| Compound | Symmetry | Theory | Formation energy from the elements [eV/atom] |
|---|---|---|---|
| Mg₃Ca₅ | P4/mmm | DFT (r2SCAN) | -0.06 |